At the PBEsol on r2SCAN geometries level, Re migration by the vacancy mechanism in TiB2 [P6/mmm] (on Ti's site, paired with a vacancy of Ti) (remark: not checked against measurements; activation energies built on it missed their lab check) shows a migration barrier within the (001) plane of 7.31 eV, an upper bound on the migration barrier for three-dimensional diffusion of 9.27 eV and a highest saddle-point energy for solute jumps, relative to the most stable solute–vacancy pair of 7.31 eV. According to r2SCAN meta-GGA, diffusion of the pair of substitutional S and a vacancy on Si sites along the coincidence interface of C54 TiSi2(001) with Ru(0001) (matched at 1:3 surface cells, rotated by 29.9°, Ru strained by 2% and 1.4%, with a the shortest axis and c the longest) (remark: this method missed its lab check; an idealized interface) has a migration barrier along [110] of 0.44 eV, an in-plane diffusion barrier normal to [110] of 0.44 eV, a lowest-direction migration energy relative to bulk of -0.45 eV and a migration barrier in the easiest direction minus the bulk's, plus the segregation energy of -0.76 eV. At the r2SCAN meta-GGA level, Sc diffusion via vacancies in cubic RuAl [Pm3̄m, No. 221] (on the Al sublattice, in a pair with one Al vacancy) (remark: not checked against measurements; a structure wasn't relaxed in its final electronic state; an upper bound; activation energies built on it missed their lab check) shows a migration energy for three-dimensional diffusion of 3.52 eV and a highest saddle-point energy for solute jumps, relative to the most stable solute–vacancy pair of 3.14 eV. At the RPBE level, diffusion of the interstitial O along the Σ5 (310)[001] symmetric tilt grain boundary in fluorite NiSi2 (remark: not checked against measurements) shows a migration barrier along [001] of 1.33 eV, a migration barrier along [13̄0] of 1.78 eV, a lowest-direction migration energy relative to bulk of 0.49 eV and a migration barrier in the easiest direction minus the bulk's, plus the segregation energy of -1.05 eV. At the DFT (PBEsol) level, migration of the Mo interstitial in zircon-type ZrSiO₄ (path: the lowest for long-range travel along one line, charge +2) (remark: not checked against measurements) shows an E_mig of 1.03 eV and a migration volume (positive if pressure raises the barrier) of 2.4 Å^3. According to RPBE on r2SCAN geometries, migration of the Ti interstitial in cubic Mo₃Si [Pm3̄n, No. 223] (remark: not checked against measurements) has a migration energy for three-dimensional diffusion of 1.16 eV, a highest saddle-point energy along the Ti diffusion path relative to bulk Ti of 7.22 eV, a true interstitial energy above the ground-state configuration on a host lattice site of 0.19 eV and an interstitial migration energy Em along a path that never takes a substitutional site of 0.97 eV. According to HSE06 on r2SCAN geometries, Ni diffusion via vacancies in hexagonal MoC [P6̄m2, No. 187] (on the Mo sublattice, in a pair with one Mo vacancy) (remark: not checked against measurements; a hybrid on so coarse a k-mesh is unreliable in a metal; activation energies built on it missed their lab check) has a migration barrier within the (001) plane of 2.72 eV. At the DFT (PBEsol) level, migration of the Be interstitial in anatase TiO₂ [I4₁/amd, No. 141] (path: the lowest for long-range travel, charge +2) (remark: not checked against measurements) shows an E_mig of 1.14 eV, a migration volume (positive if pressure raises the barrier) of -1.3 Å^3, a strain derivative of the migration barrier for biaxial strain in the (001) plane (tensile positive) of -138 meV/%, a lower limit over orientations of the slope of hopping barrier versus tensile strain, uniaxial loading along [100] of -90 meV/% and an upper limit over orientations of the slope of hopping barrier versus tensile strain, uniaxial loading along [100] of -24 meV/%. According to r2SCAN meta-GGA, Rh diffusion via vacancies in trigonal Ta₂C [P3̄m1, No. 164] (on the Ta sublattice, in a pair with one Ta vacancy) (remark: not checked against measurements; activation energies built on it missed their lab check) has a migration barrier within the (001) plane of 3.24 eV, an upper bound on the migration barrier for three-dimensional diffusion of 5.64 eV and a highest saddle-point energy for solute jumps, relative to the most stable solute–vacancy pair of 3.07 eV. At the RPBE on r2SCAN geometries level, Re migration by the vacancy mechanism in OsAl [Pm-3m] (starting from Re on Os's site and a vacancy of Os, whose lowest pair has Re moved to Al's site) (remark: not checked against measurements; an upper bound; activation energies built on it missed their lab check) shows a migration energy for three-dimensional diffusion of 2.68 eV and a highest saddle-point energy for solute jumps, relative to the most stable solute–vacancy pair of 2.04 eV. According to RPBE on r2SCAN geometries, Cd migration by the interstitial mechanism in MoN [Pnma] (axes b < c < a) (remark: not checked against measurements; the perfect host can distort, which makes this less sure) has a migration energy along [010] of 2.57 eV, a migration barrier within the (001) plane of 2.78 eV, a migration energy for three-dimensional diffusion of 2.94 eV, a highest saddle-point energy along the Cd diffusion path relative to bulk Cd of 12.92 eV, a true interstitial energy above the ground-state configuration on a host lattice site of 2.33 eV and an interstitial migration energy Em along a path that never takes a substitutional site of 0.80 eV. According to DD-PBE0, diffusion of the B interstitial or interstitialcy along the Σ5 (310)[001] symmetric tilt grain boundary in diamond-cubic Si (charge state 0) (remark: not checked against measurements) has a migration barrier along [001] of 0.80 eV and a migration barrier along [13̄0] of 0.95 eV. At the r2SCAN meta-GGA level, the Si adatom on the WSi₂(101) surface terminated by Si atoms (bulk space group C11b) (unreconstructed surface, lowest-energy termination) (remark: this method missed its lab check on pure metals' adatoms; this ideal face wouldn't be stable in equilibrium) shows a migration barrier along [010] of 0.48 eV and a migration barrier across [010] of 0.56 eV. At the DFT (PBEsol) level, diffusion of the pair of substitutional S and a vacancy on Ti sites along the (011) twin boundary in C54 TiSi2 (in the a<b<c setting) (remark: not checked against measurements; a path might leave an antisite behind) shows a migration barrier along [100] of 3.38 eV and a migration barrier along [011̄] of 2.82 eV. At the r2SCAN meta-GGA level, migration of the Nb interstitial in hexagonal Ta₂AlC [P6₃/mmc, No. 194] (remark: not checked against measurements) shows a migration barrier within the (001) plane of 1.43 eV, an upper bound on the migration barrier for three-dimensional diffusion of 7.10 eV and a highest saddle-point energy along the Nb diffusion path relative to bulk Nb of 4.14 eV. At the HSE06 hybrid DFT level, O-vacancy-assisted migration of O-site S in tetragonal HfSiO₄ [I4₁/amd, No. 141] (path: the lowest for long-range travel, charge +2) (remark: not checked against measurements) shows an E_mig of 2.51 eV, a migration volume (positive if pressure raises the barrier) of 4.7 Å^3, a strain derivative of the migration barrier for biaxial strain in the (001) plane (tensile positive) of -20 meV/%, a lower limit over orientations of the slope of hopping barrier versus tensile strain, uniaxial loading along [100] of -158 meV/% and an upper limit over orientations of the slope of hopping barrier versus tensile strain, uniaxial loading along [100] of 138 meV/%.